Calculated properties

Q: What does r2SCAN+rVV10 give for a bilayer of WSiGeN4 (N-Ge-N-W-N-Si-N from the bottom) on WSiGeN4 (N-Si-N-W-N-Ge-N from the bottom) in AbBcBbA AbBcBbA stacking (sites lettered from the bottom, anions in capitals) (remark: not checked against measurements)?
A: The ΔE relative to AbBcBbA BcCaCcB stacking is 74.67 meV per unit cell and the distance from the top atomic plane of the lower layer to the bottom atomic plane of the upper layer is 3.391 Å.